CuBSSe (space group Cc), at 12 GPa by PBEsol → mean electron effective mass 0.41 m_e
Hf$_2$Ni$_2$AlAs (space group #122) by evGW@r2SCAN → calculated smallest direct gap 1.177 eV
Mg4ZnCdO6 (space group C2), +2% uniaxial strain along [010] by HSE06 → volume 10 Å³/atom
LaScPtPdZn$_4$ (space group #38) by PET-OMat-S (machine-learned potential) (remark: without LO-TO splitting) → highest zone-center phonon frequency 194 cm-1
CB$_4$Cl$_6$O (space group #160) by GLLB-SC (remark: doubtful) → hole mass (harmonic mean over directions) 5.310 m_e
CuAl$_2$S$_3$I (space group #8), +3% uniaxial strain along [100] by HSE03 → calculated smallest direct gap 2.631 eV
NbW$_4$S$_9$Te (space group #160) by PET-OMat-S (machine-learned potential) (remark: doubtful: it includes the strain energy of another functional's geometry) → formation energy -0.7 eV/atom
IrTl$_2$BiO$_8$ (space group #65) by AM05 (remark: doubtful: it includes the strain energy of another functional's geometry) → formation energy -0.7 eV/atom
Al4SnGeTe2 (space group I-4), +2.4% uniaxial strain along [110], other dimensions held by r²SCAN → hole mass (harmonic mean over directions) 0.216 m_e, energy relative to the unstrained cell 4.589 meV/atom, uniaxial stress, positive in tension 2.148 GPa
LiGeBiSe3 (space group Cm) by PET-MAD-S 1.6 (machine-learned potential) → formation energy -0.6 eV/atom
LiGaGeO$_4$ (space group #82) by MACE-MPA-0 (machine-learned potential) → lowest optical phonon at the zone centre (negative if imaginary) 196.2 cm⁻¹
SiO2 (space group P6322), -1.6% uniaxial strain along [11-20] by PBEsol (remark: doubtful: the cell's symmetry or starting geometry may have kept it from a lower structure) → energy relative to the unstrained cell 1.159 meV/atom